Calculated properties

dissociation of adsorbed (CH3)2NNH2 to adsorbed N(CH3)2 and NH2 on the Rh(111) surface with CH2CHCH2 preadsorbed at a coverage of 3.0 nm⁻², A = 1.01 nm²; RPBE//rev-vdW-DF2 (remark: the reactant is unbound in this method, so this means little); activation energy (E_a) relative to the adsorbed reactant state: 0.52 eV
dissociation of adsorbed CH3CH2I into adsorbed C2H5 and I on I-precovered Mo(110) (5.3 I atoms per nm²), A = 1.12 nm²; r2SCAN+rVV10//rev-vdW-DF2 (remark: the same calculation in rev-vdW-DF2 missed its lab check on clean surfaces' barriers); activation energy (E_a) relative to the adsorbed reactant state: 0.73 eV; ΔΔE_TS (covered − clean, each vs. gas phase): 1.14 eV
reaction Si2H6* → SiH3SiH2* + H* on Ru/Si-terminated CsCl-type RuSi(110) precovered with 7.2 Cl per nm², A = 0.97 nm²; RPBE//rev-vdW-DF2 (remark: the surface itself rearranges; the layer rearranges into a higher form than its reference, and a lower one may exist); activation energy (E_a) relative to the adsorbed reactant state: 1.06 eV; ΔΔE_TS (covered − clean, each vs. gas phase): 1.91 eV
reaction Ru(dmbd)(CO)3* → Ru(CO)3* + dmbd* on Al-terminated RuAl(100) precovered with 1.9 CH3CH(CH2)CH3 per nm², 1.61 nm² cell, dmbd: 2,3-dimethylbutadiene; optB88-vdW//rev-vdW-DF2 (remark: the same calculation in rev-vdW-DF2 missed its lab check on clean surfaces' barriers; DFT didn't follow the whole path); activation energy (E_a) relative to the adsorbed reactant state: 0.41 eV
bond scission of adsorbed CH2CHCH2 that gives CH2CHCH* and H* on iridium (100); RPBE//rev-vdW-DF2; activation energy (E_a) relative to the adsorbed reactant state: 0.38 eV
reaction Al(N(CH3)2)(dmap)* → Al(dmap)* + N(CH3)2* on Al/Cu-terminated θ-CuAl2(101), dmap: 1-dimethylamino-2-propoxide; RPBE//rev-vdW-DF2; activation energy (E_a) relative to the adsorbed reactant state: 0.57 eV
HCOOH(ads) → COOH(ads) + H(ads) on Ru(0001) at a PF3 precoverage of 2.9 nm⁻², A = 1.02 nm²; optB88-vdW//rev-vdW-DF2 (remark: the same calculation in rev-vdW-DF2 missed its lab check on clean surfaces' barriers); activation energy (E_a) relative to the adsorbed reactant state: 0.48 eV; activation barrier for the back reaction starting from separately adsorbed products: 1.00 eV; ΔΔE_TS (covered − clean, each vs. gas phase): -0.02 eV
the reaction SiHCH2CHCH2* → CH2CHCH2* + SiH* on Co/Si-terminated CoSi2(110); RPBE//rev-vdW-DF2 (remark: the surface itself rearranges); activation energy (E_a) relative to the adsorbed reactant state: 0.98 eV
splitting of chemisorbed CH3N(CH3)CH2CHNCH2 into adsorbed CH3N(CH3)CH2CHNCH and a hydrogen adatom on Al-terminated NiAl(100); rev-vdW-DF2 (remark: this method missed its lab check); activation energy (E_a) relative to the adsorbed reactant state: 0.40 eV
bond scission of adsorbed CH3N(CH3)CH(O)CHN(CH3)CH3 that gives CH3N(CH2)CHCH(O)N(CH3)CH3* and H* on cobalt (0001); optB88-vdW//rev-vdW-DF2 (remark: the same calculation in rev-vdW-DF2 missed its lab check); activation energy (E_a) relative to the adsorbed reactant state: 0.87 eV